{"compound": "decomposition of adsorbed MoO(C2H4)Cl2 to adsorbed MoOCl2 and adsorbed C2H4 on the Mo(110) surface", "method": "r2SCAN+rVV10//rev-vdW-DF2", "remark": "this method puts whole depositions too far uphill", "reaction energy with each species adsorbed separately [eV]": -0.07}
{"compound": "CH3NC(CH3)NC* + O* → CH2NC(CH3)NC* + OH* on Ru(10-15)", "method": "optB88-vdW//rev-vdW-DF2", "remark": "not checked against measurements", "reaction energy with each species adsorbed separately [eV]": 0.05}
{"compound": "clean Cu(111) surface", "system": "reaction HexSH → C6H13S* + H* (by S-H scission; HexSH = hexanethiol), 0.88 nm² of surface per supercell", "method": "r2SCAN+rVV10", "remark": "not checked against measurements", "ΔEr for forming the adsorbed products from the non-interacting reactants, with the surface annealed [eV]": -2.18}
{"compound": "reaction IrCp(CO)* → Ir(Cp)* + CO* on Ir(211)", "method": "r2SCAN+rVV10//rev-vdW-DF2", "remark": "this method puts whole depositions too far uphill", "reaction energy with each species adsorbed separately [eV]": -0.42}
{"compound": "H/GaN(000-1)", "system": "reaction H* + H* → H2(g) (recombinative desorption) at two neighbouring top atoms (N-H and N-H), θ_H = 0.75 ML, cell area 1.05 nm²", "method": "r2SCAN+rVV10", "remark": "not checked against measurements; its electronic state is in doubt", "pre-desorption reaction energy (to adsorbed products) [eV]": 4.73, "energy cost of desorbing the gaseous product from the surface [eV]": 0.06}
{"compound": "the reaction Al(C2H5)2I* → Al(C2H5)I* + C2H5* on Al-terminated θ-CuAl2(001)", "method": "optB88-vdW//rev-vdW-DF2", "remark": "this method puts whole depositions too far uphill", "reaction energy with each species adsorbed separately [eV]": -0.22}
{"compound": "OH-terminated α-cristobalite SiO2(101), 4.9 single SiOH/nm²", "system": "reaction O-Hf(NEtMe)3* + H → O-Hf(NEtMe)2* + HNEtMe (ligand's removal by a hydrogen atom; following O-H* + Hf(NEtMe)4 → O-Hf(NEtMe)3* + HNEtMe; the grafted Hf is bonded to one O and one OH of the surface), slab model with a 1.63 nm² lateral cell", "method": "rev-vdW-DF2//r2SCAN+rVV10", "remark": "not checked against measurements", "reaction energy from separated reactants to separated products [eV]": 0.01}
{"compound": "cyclo[C(CHCH2)CHCHCHCH](ads) → cyclo[C(CCH2)CHCHCHCH](ads) + H(ads) on the Ni-terminated (100) surface of δ-Ni2Si, indexed with b < a < c", "method": "optB88-vdW//rev-vdW-DF2", "remark": "not checked against measurements", "reaction energy with each species adsorbed separately [eV]": 1.02}
{"compound": "reaction Ti(N(CH3)2)Cl* → Ti(N(CH3)2)* + Cl* on Si-terminated C49-TiSi2(021) (axes a < c < b)", "method": "rev-vdW-DF2", "remark": "this method puts whole depositions too far uphill", "reaction energy with each species adsorbed separately [eV]": 0.22}
{"compound": "clean W(110) surface", "system": "reaction Ru(PhEt)(Et-chd) → C16H21Ru* + H* (by C-H scission; Ru(PhEt)(Et-chd) = (1-ethyl-1,4-cyclohexadiene)(ethylbenzene)ruthenium), 1.13 nm² of surface per supercell", "method": "rev-vdW-DF2//r2SCAN+rVV10", "remark": "not checked against measurements", "final-state energy with products adsorbed, relative to reactants at infinite separation [eV]": -5.32}
{"compound": "loss of one Cl atom from adsorbed SiClCH3 to the surface, forming SiCH3* and Cl*, on Si-terminated NbSi2(10-12)", "method": "RPBE//rev-vdW-DF2", "remark": "not checked against measurements", "reaction energy with each species adsorbed separately [eV]": -0.68}
{"compound": "a-Si3N4 with 4.3 NH2/nm² and 4.3 NH/nm²", "system": "reaction [C6H5S]* + Mo(CO)6 → [C6H5S]Mo(CO)5* + CO at a full inhibitor layer of benzenethiol (bound by PhSH + NH2* → C6H5S* + NH3; 3.4 per nm²), less one molecule per cell,, 1.16 nm² of surface per supercell", "method": "ωB97M-V//r2SCAN+rVV10", "remark": "not checked against measurements; its edge-sharing tetrahedra may be unusually reactive; one patch of a glass that a learned potential made; the slab has a lower form", "final-state energy with products adsorbed, relative to reactants at infinite separation [eV]": 1.17, "reaction energy from the separated reactants to the separated products [eV]": 1.17}
{"compound": "*CH3CCHCCH → *CH2CCHCCH + *H on the Co/Si-terminated CoSi(100) facet", "method": "r2SCAN+rVV10//rev-vdW-DF2", "remark": "not checked against measurements; the slab's lower magnetic state isn't used", "reaction energy with each species adsorbed separately [eV]": 0.58}
{"compound": "amorphous Al2O3 with 7.2 OH per nm²", "system": "reaction MoCl5 → MoCl4* + Cl* at a full inhibitor layer of ethanol (bound by EtOH + OH* → C2H5O* + H2O; 5.4 per nm²), 1.11 nm² cell", "method": "optB88-vdW//r2SCAN+rVV10", "remark": "not checked against measurements; one patch of a glass that a learned potential made; the slab has a lower form", "final-state energy with products adsorbed, relative to reactants at infinite separation [eV]": 0.18}
{"compound": "clean stepped Si(001)-2×1 with rebonded SB steps", "system": "reaction SiH3CH3(g) → SiH2CH3* + H* (dissociative adsorption) at two neighbouring rebonded atoms at a step's foot (bare Si and bare Si), slab model with a 4.73 nm² lateral cell", "method": "rev-vdW-DF2//r2SCAN+rVV10", "remark": "not checked against measurements; a structure isn't fully relaxed; its electronic state is in doubt; the steps were kept buckled, though a level form with spins is lower in some methods", "E(product) − E(separated reactants) [eV]": -2.21}
{"compound": "bare NiSi(010), in the setting Pnma, whose b is the shortest axis", "system": "reaction aniline → NHPh* + H* (by N-H scission), 1.13 nm² cell", "method": "rev-vdW-DF2//r2SCAN+rVV10", "remark": "not checked against measurements; the slab has a lower form", "final-state energy with products adsorbed, relative to reactants at infinite separation [eV]": -1.08}
{"compound": "elementary step *TiCl → *Ti + *Cl on the Al-terminated (110) surface of Al3Ti", "method": "optB88-vdW//rev-vdW-DF2", "remark": "this method puts whole depositions too far uphill", "reaction energy with each species adsorbed separately [eV]": 0.92}
{"compound": "the reaction CHCHCHCHCHC* → CCHCHCHCHC* + H* on Rh(111)", "method": "r2SCAN+rVV10//rev-vdW-DF2", "remark": "not checked against measurements; the slab's lower magnetic state isn't used", "reaction energy with each species adsorbed separately [eV]": -0.24}
{"compound": "reaction of Al(CH3)* with H* forming Al* and CH4* on Al/Co-terminated CoAl(110)", "method": "RPBE//rev-vdW-DF2", "remark": "this method puts whole depositions too far uphill", "reaction energy with each species adsorbed separately [eV]": 0.94}
{"compound": "HfO2 (amorphous, 6.7 surface F per nm²)", "system": "reaction F* + RuO4 → RuO4F* (bound by one of its O in the place of that F), 1.19 nm² of surface per supercell", "method": "optB88-vdW//r2SCAN+rVV10", "remark": "not checked against measurements; one patch of a glass that a learned potential made; the slab has a lower form", "final-state energy with products adsorbed, relative to reactants at infinite separation [eV]": 0.47}
{"compound": "cyclo[CH(SiCl)CHCHCHCH]* → cyclo[CH(Si)CHCHCHCH]* + Cl* on Si-terminated tetragonal MoSi2(112)", "method": "optB88-vdW//rev-vdW-DF2", "remark": "not checked against measurements; the surface itself rearranges", "reaction energy with each species adsorbed separately [eV]": -0.04}